Q: What does r²SCAN give for the 12 non-hydroxyl O atoms (those within 4 Å of the defect) at interstitial H (charge -1; as a hydroxyl; nearest metals In at 2.4 Å, In at 2.5 Å, In at 2.7 Å, In at 2.9 Å and In at 2.9 Å) in amorphous-phase In2O3 (remark: not checked against measurements; a learned potential made the glass; it may ionize in a larger cell; metals trap two of the electrons, and in HSE06 such forms are almost never as stable as charge +1; includes a lasting rearrangement of the glass; without the cell's charged background, about 0.2 eV higher per unit of positive charge)?
A: The average initial-state O 1s BE shift vs. the same atoms in the defect-free cell is 0.03 eV.

Q: What does r²SCAN give for the 19 O atoms (those within 4 Å of the defect) at an O vacancy with one H 4.2 Å away (charge +1; as H on metal; the missing O was bonded to 3 In and 1 Zn; the metals nearest to the vacant site are In at 2.0 Å, In at 2.3 Å, In at 2.5 Å, Zn at 2.6 Å and Zn at 2.6 Å) in amorphous In-Zn-O with In:Zn = 1:1 (remark: not checked against measurements; a learned potential made the glass; without the cell's charged background, about 0.2 eV higher per unit of positive charge)?
A: The average initial-state O 1s BE shift vs. the same atoms in the defect-free cell is -0.04 eV.

Task: estimate the r²SCAN result for the 14 O atoms (those within 4 Å of the defect) at an O vacancy holding one H (charge -1; as H on metal; the missing O was bonded to 2 Ga and 2 Zn; nearest metals Ga at 1.1 Å, Ga at 1.7 Å, Zn at 2.3 Å, Zn at 2.4 Å and Zn at 3.5 Å) in amorphous Ga-Zn oxide (Ga:Zn = 1:1) (remark: not checked against measurements; a learned potential made the glass; metals trap two of the electrons; without the cell's charged background, about 0.2 eV higher per unit of positive charge).
Answer: average initial-state O 1s BE shift vs. the same atoms in the defect-free cell -0.01 eV

Task: estimate the r²SCAN result for the 96 O atoms in amorphous In-Zn-O with In:Zn = 2:1 (non-defective cell, melt-quench realization 3) (remark: not checked against measurements; a learned potential made the glass).
Answer: average initial-state O 1s binding energy shift of the 3 atoms bonded to 1 In and 3 Zn, relative to the average over all O atoms 0.31 eV and mean initial-state O 1s BE shift of the 3 atoms with 4 Zn nearest neighbors (vs. the overall O mean) 0.00 eV

Task: estimate the r²SCAN result for the 12 O atoms (those within 4 Å of the defect) at an O vacancy holding one H (charge -1; as H on metal; the missing O was bonded to 1 Ga and 2 Zn; nearest metals Ga at 1.8 Å, Zn at 1.9 Å, Zn at 2.5 Å, Ga at 2.9 Å and Zn at 3.4 Å) in amorphous phase of In-Ga-Zn-O with 1:3:6 cation stoichiometry (remark: not checked against measurements; a learned potential made the glass; it may ionize in a larger cell; metals trap two of the electrons, and in HSE06 such forms are almost never as stable as charge +1; without the cell's charged background, about 0.2 eV higher per unit of positive charge).
Answer: average initial-state O 1s BE shift vs. the same atoms in the defect-free cell 0.09 eV

Q: What does PBEsol on HSE06 geometries give for the model's 2 O atoms bonded to two Al and one Zn in the amorphous Al2O3 in a stack of amorphous Al2O3 film on amorphous InGa3Zn2O8 (remark: atoms' shifts narrowly missed their lab check; one small model of the interface)?
A: The avg. initial-state O 1s CLS vs. mean BE in the a-Al2O3 interior is 0.10 eV, the lowest initial-state O 1s BE shift with respect to the average line position inside the a-Al2O3 is -0.02 eV and the max. initial-state O 1s BE shift (vs. mean BE inside the a-Al2O3) is 0.22 eV.

Q: What does r²SCAN give for the 12 O atoms (those within 4 Å of the defect) at an O vacancy holding one H (charge -1; as H on metal; the missing O was bonded to 3 In; nearest metals In at 1.4 Å, In at 2.2 Å, In at 2.6 Å, In at 3.6 Å and Ga at 3.8 Å) in amorphous In-Ga-Zn oxide (In:Ga:Zn = 4:1:1) (remark: not checked against measurements; a learned potential made the glass; metals trap two of the electrons, and in HSE06 such forms are almost never as stable as charge +1; includes a lasting rearrangement of the glass; without the cell's charged background, about 0.2 eV higher per unit of positive charge)?
A: The average initial-state O 1s BE shift vs. the same atoms in the defect-free cell is -0.07 eV.

Task: estimate the r²SCAN result for the 11 O atoms (those within 4 Å of the defect) at interstitial H (charge -1; as H on metal; nearest metals In at 1.9 Å, In at 2.5 Å, In at 2.5 Å, Zn at 2.5 Å and Ga at 2.7 Å) in amorphous phase of In-Ga-Zn-O with 2:1:3 cation stoichiometry (remark: not checked against measurements; a learned potential made the glass; usually not the lowest form at this charge; without the cell's charged background, about 0.2 eV higher per unit of positive charge).
Answer: average initial-state O 1s BE shift vs. the same atoms in the defect-free cell -0.21 eV

Task: estimate the r²SCAN result for the 11 non-hydroxyl O atoms (those within 4 Å of the defect) at interstitial H (charge -1; as a hydroxyl; nearest metals In at 2.6 Å, In at 2.6 Å, In at 2.7 Å, In at 2.7 Å and In at 3.1 Å) in amorphous In-Ga-O with In:Ga = 3:1 (remark: not checked against measurements; a learned potential made the glass; metals trap two of the electrons, and in HSE06 such forms are almost never as stable as charge +1; includes a lasting rearrangement of the glass; without the cell's charged background, about 0.2 eV higher per unit of positive charge).
Answer: average initial-state O 1s BE shift vs. the same atoms in the defect-free cell -0.02 eV

Task: estimate the r²SCAN result for the 84 O atoms in amorphous Ga-Zn oxide (Ga:Zn = 1:2) (defect-free, quenched sample 4) (remark: not checked against measurements; a learned potential made the glass).
Answer: average initial-state O 1s binding energy shift of the 20 atoms bonded to 2 Ga and 1 Zn, relative to the average over all O atoms 0.00 eV, average initial-state O 1s binding energy shift of the 5 atoms bonded to 2 Ga and 2 Zn, relative to the average over all O atoms 0.03 eV, mean initial-state O 1s BE shift of the 4 atoms with 3 Ga nearest neighbors (vs. the overall O mean) 0.29 eV, average initial-state O 1s binding energy shift of the 12 atoms bonded to 1 Ga and 2 Zn, relative to the average over all O atoms -0.19 eV, average initial-state O 1s binding energy shift of the 24 atoms bonded to 1 Ga and 3 Zn, relative to the average over all O atoms 0.09 eV and mean initial-state O 1s BE shift of the 3 atoms with 3 Zn nearest neighbors (vs. the overall O mean) -0.56 eV

Q: What does r²SCAN give for the 12 O atoms (those within 4 Å of the defect) at an O vacancy (charge +2; the missing O was bonded to 2 In, 1 Ga and 1 Zn; nearest metals Ga at 1.6 Å, Zn at 1.9 Å, In at 2.5 Å, In at 2.7 Å and In at 3.3 Å) in amorphous phase of In-Ga-Zn-O with 2:1:2 cation stoichiometry (remark: not checked against measurements; a learned potential made the glass; includes a lasting rearrangement of the glass; without the cell's charged background, about 0.2 eV higher per unit of positive charge)?
A: The average initial-state O 1s BE shift vs. the same atoms in the defect-free cell is 0.22 eV.

Q: What does r²SCAN give for the 8 non-hydroxyl O atoms (those within 4 Å of the defect) at interstitial H (charge -1; as a hydroxyl; nearest metals Ga at 2.3 Å, In at 2.8 Å, In at 2.8 Å, In at 2.9 Å and Ga at 2.9 Å) in amorphous phase of In-Ga-Zn-O with 2:3:1 cation stoichiometry (remark: not checked against measurements; a learned potential made the glass; metals trap two of the electrons, and in HSE06 such forms are almost never as stable as charge +1; includes a lasting rearrangement of the glass; without the cell's charged background, about 0.2 eV higher per unit of positive charge)?
A: The average initial-state O 1s BE shift vs. the same atoms in the defect-free cell is 0.05 eV.